{"compound": "AlInGa4As6", "space_group": "No. 8", "method": "PBEsol+D3(BJ)", "remark": "doubtful: it includes the strain energy of another functional's geometry", "ΔE_mix vs. Imm2 InGa2As3 and Imm2 AlGa2As3 [meV/atom]": 2.112}